Calculated properties

When the (11-20) surface of Y2Co17 (R-3m) (ending in 2 Co over Co and, on the other side, ending in Y2Co5 over 2 Co) is calculated with DFT (r2SCAN), the mean surface energy is 2.17 J/m² and the mean tensile surface stress averaged over directions is 1.3 N/m.
We ran DFT (r2SCAN) on the Ca3Au2Ga4(001) surface (No. 12) (Ga-terminated, with Ca beneath and, on the other side, Au-terminated, with CaGa beneath) and found that its mean surface energy is 0.77 J/m² and its mean tensile surface stress averaged over directions is -0.1 N/m.